DFT results

With GGA-PBEsol, we obtain for Pt3Cu in No. 187 (cell parameters taken from Co3Cu) a DOS within ~0.2 eV of EF of 0.714 states/eV per atom, an average Fermi velocity of 6.052 10⁵ m/s, an unscreened plasma energy averaged over polarisation directions of 9.405 eV, an ab-plane unscreened plasma frequency of 10.10 eV, a c-axis Drude plasma frequency of 7.844 eV and a directionally averaged resistivity–mean free path product of 4.632 10⁻¹⁶ Ω m².
With r²SCAN, we obtain for Ni3Cu3Al2 in Pmm2 (on the lattice of Ni3Cu3Sn2) a DOS within ~0.2 eV of EF of 0.546 states/eV per atom.
With r²SCAN, we obtain for CoP in Pnma a DOS within ~0.2 eV of EF of 0.482 states/eV per atom.
Calculations on HfC in Fm-3m (on the lattice of TiC) with r²SCAN yield a DOS within ~0.2 eV of EF of 0.112 states/eV per atom.
Calculations on WRuN2 in No. 194 with r²SCAN yield a DOS within ~0.2 eV of EF of 0.726 states/eV per atom.
Calculations on FeB-type TiSi in Pnma (+2.4% biaxial strain in the (100) plane) with GGA-PBE yield a DOS within ~0.2 eV of EF of 0.332 states/eV per atom, an energy relative to the unstrained structure of 13.32 meV atom⁻¹ and an average in-plane normal stress (+ tensile, − compressive) of 6.235 GPa.
With rSCAN, we obtain for Te in No. 221 (+2% (001) biaxial strain, out-of-plane dimension fixed) a DOS within ~0.2 eV of EF of 0.570 states/eV per atom, an average Fermi velocity of 15.38 10⁵ m/s and an average in-plane normal stress (+ tensile, − compressive) of 2.299 GPa.
With GGA-PBEsol, we obtain for ZrTiIr4 in No. 216 (at a pressure of 15 GPa) a DOS within ~0.2 eV of EF of 1.019 states/eV per atom.